When MgCd2O3 (Cmc21) is calculated with AMSET without the carriers' screening of phonons (r²SCAN's bands fitted to HSE06's, with spin-orbit coupling), the Fröhlich scattering fraction for electrons in the impurity-free crystal at 600 K is 81 %, the AMSET peak σS² along the most favourable axis divided by σS² along the least favourable axis at equal n-type doping and 600 K is 1.1, the peak n-type thermoelectric power factor S²σ at 600 K along the most favorable axis, from AMSET is 2.6 μW/(cm K²), the electrical conductivity at an electron concentration of 10¹⁹ cm⁻³ and 600 K (AMSET) is 43 S/cm and the μn from AMSET at 600 K and 10¹⁹ electrons/cm³ is 27 cm²/Vs.
When CuAlTeS (Cc) is calculated with AMSET without the carriers' screening of phonons (r²SCAN's bands fitted to HSE06's, with spin-orbit coupling), the Fröhlich scattering fraction for electrons in the impurity-free crystal at 600 K is 93 %, the AMSET peak σS² along the most favourable axis divided by σS² along the least favourable axis at equal n-type doping and 600 K is 1.2, the peak n-type thermoelectric power factor S²σ at 600 K along the most favorable axis, from AMSET is 30.5 μW/(cm K²), the electrical conductivity at an electron concentration of 10¹⁹ cm⁻³ and 600 K (AMSET) is 85 S/cm and the μn from AMSET at 600 K and 10¹⁹ electrons/cm³ is 53 cm²/Vs.
We ran AMSET without the carriers' screening of phonons (r²SCAN's bands fitted to HSE06's, with spin-orbit coupling) on monoclinic As2 Ba1 In2 (P2/m) and found that its Fröhlich scattering fraction for electrons in the impurity-free crystal at 600 K is 97 %, its AMSET peak σS² along the most favourable axis divided by σS² along the least favourable axis at equal n-type doping and 600 K is 4.7, its peak n-type thermoelectric power factor S²σ at 600 K along the most favorable axis, from AMSET is 9.0 μW/(cm K²), its electrical conductivity at an electron concentration of 10¹⁹ cm⁻³ and 600 K (AMSET) is 253 S/cm and its μn from AMSET at 600 K and 10¹⁹ electrons/cm³ is 158 cm²/Vs.
When Cu2MgSiTe4 (I-42m) is calculated with AMSET without the carriers' screening of phonons (r²SCAN's bands fitted to HSE06's, with spin-orbit coupling), the Fröhlich scattering fraction for electrons in the impurity-free crystal at 600 K is 83 %, the AMSET peak σS² along the most favourable axis divided by σS² along the least favourable axis at equal n-type doping and 600 K is 2.0, the peak n-type thermoelectric power factor S²σ at 600 K along the most favorable axis, from AMSET is 16.6 μW/(cm K²), the electrical conductivity at an electron concentration of 10¹⁹ cm⁻³ and 600 K (AMSET) is 90 S/cm and the μn from AMSET at 600 K and 10¹⁹ electrons/cm³ is 56 cm²/Vs.